With r2SCAN+rVV10, we obtain for Fr2NaGaP2 (Ibam) an effective mass of electrons along the crystallographic c axis of 0.20 m_0, a conduction-band effective mass along a of 0.24 m_0 and an effective mass of electrons along the crystallographic b axis of 0.33 m_0.
With r2SCAN, we obtain for Na2CeCdO4 (P2/m) an effective mass of electrons along the crystallographic b axis of 9.5 m_0.
Calculations on TbPS (Pnma, No. 62) with r2SCAN yield a conduction-band effective mass along a of 0.13 m_0, an effective mass of electrons along the crystallographic b axis of 0.59 m_0 and an effective mass of electrons along the crystallographic c axis of 22 m_0.
Calculations on ZnP2N4 (R-3, No. 148) with r2SCAN yield an in-plane (ab) electron effective mass of 1.5 m_0 and an effective mass of electrons along the crystallographic c axis of 2.5 m_0.
Calculations on C14H16Ag2F6N6O8S2 (C2/m, No. 12) with r2SCAN+rVV10 yield an effective mass of electrons along the crystallographic b axis of 1.6 m_0 and an electron effective mass in a direction tilted 4 degrees from the perpendicular to the ab plane of 25 m_0.
With r2SCAN, we obtain for Sr3La4O9 (Cc) an effective mass of electrons along the crystallographic b axis of 2.4 m_0, an effective mass mn* for electrons 5° away from [101] of 2.4 m_0 and an effective mass mn* for electrons 4° away from [10−1] of 3.3 m_0.
With r2SCAN, we obtain for Bi4MgO8 (P-1, No. 2) an electron effective mass at 41° from the b axis of 0.42 m_0, an effective electron mass at 27° to the a direction of 0.82 m_0 and an electron effective mass in a direction tilted 7 degrees from the perpendicular to the ab plane of 5.0 m_0.
Calculations on Rb5GaBr6 (C2/m, No. 12) with r2SCAN+rVV10 yield a conduction-band effective mass along a of 0.93 m_0, an effective mass of electrons along the crystallographic b axis of 0.96 m_0 and an electron effective mass perpendicular to the ab plane of 3.0 m_0.
With r2SCAN, we obtain for SrGaIrO5 (C2/c, No. 15) an effective mass of electrons along the crystallographic c axis of 2.9 m_0, an electron effective mass m* parallel to the reciprocal axis a* of 6.7 m_0 and an effective mass of electrons along the crystallographic b axis of 9.2 m_0.
With r2SCAN+rVV10, we obtain for In5Cl9 (R-3c, No. 167) an in-plane (ab) electron effective mass of 0.65 m_0 and an effective mass of electrons along the crystallographic c axis of 0.52 m_0.
Calculations on PbPdIO6 (C2, No. 5) with r2SCAN yield an electron effective mass at 13° from the normal to the bc plane of 1.3 m_0, an effective mass of electrons along the crystallographic b axis of 2.2 m_0 and an electron effective mass me* at 13° from c of 7.3 m_0.
With r2SCAN+rVV10, we obtain for Na3Ce3ThS8 (R-3m, No. 166) an in-plane (ab) electron effective mass of 11 m_0 and an effective mass of electrons along the crystallographic c axis of 19 m_0.
Calculations on Na3CoSn3S8 (R-3m, No. 166) with r2SCAN yield an in-plane (ab) electron effective mass of 0.96 m_0 and an effective mass of electrons along the crystallographic c axis of 1.4 m_0.
Calculations on FeP2O7 (Cc) with r2SCAN+U yield a me* along [101] of 6.2 m_0 and an effective mass of electrons along the crystallographic b axis of 32 m_0.
Calculations on vimsite (CaB2O2(OH)4) with r2SCAN yield an electron effective mass at 14° from the normal to the bc plane of 0.53 m_0, an effective mass of electrons along the crystallographic b axis of 0.58 m_0 and an electron effective mass me* at 14° from c of 0.59 m_0.
Calculations on Nb3SeI4Br3 (P3m1, No. 156) with r2SCAN+rVV10 yield an in-plane (ab) electron effective mass of 5.2 m_0 and an effective mass of electrons along the crystallographic c axis of 1.2 m_0.